Task: estimate the r2SCAN+rVV10 result for the reaction Mo(CO)6 → Mo(CO)5* + CO on AlN(0001) fully covered by NH$_2$ and NH$_3$ in a 3:1 ratio, one per top Al site (supercell area of 1.00 nm²) (remark: the polar slab has an unscreened field).
Answer: Mo-N distance at the transition state (a bond that the reaction forms) 3.40 Å, Mo-C distance at the transition state (a bond that the reaction breaks) 3.16 Å, lower bound on the transition state's imaginary frequency 74 cm-1 and zero-point correction to the transition-state energy (relative to the separated reactants) -0.03 eV

Task: estimate the r2SCAN+rVV10 result for the reaction Mo(MeCp)(CO)2(NO) → Mo(MeCp)(CO)2* + NO* (Mo(MeCp)(CO)2(NO) = dicarbonyl(methylcyclopentadienyl)(nitrosyl)molybdenum) on bare Co(0001) slab (supercell area of 0.84 nm²) (remark: other bonds change too).
Answer: Mo-N distance at the transition state (a bond that the reaction breaks) 2.81 Å and lower bound on the transition state's imaginary frequency 65 cm-1

Q: What does r2SCAN+rVV10 give for the reaction MoF6 → MoF5* + F* (opening one of the surface's Si-N bonds) on amorphous Si$_2$N$_2$O surface model with NH$_2$, OH and NH groups at respective areal densities of 1.7, 3.4 and 3.4 nm⁻² (supercell area of 1.18 nm²) (remark: one patch of a glass that a learned potential made; the slab has a lower form)?
A: The Mo-N distance at the transition state (a bond that the reaction forms) is 2.13 Å, the F-Si distance at the transition state (a bond that the reaction forms) is 1.75 Å, the Mo-F distance at the transition state (a bond that the reaction breaks) is 2.30 Å, the N-Si distance at the transition state (a bond that the reaction breaks) is 2.05 Å and the lower bound on the transition state's imaginary frequency is 25 cm-1.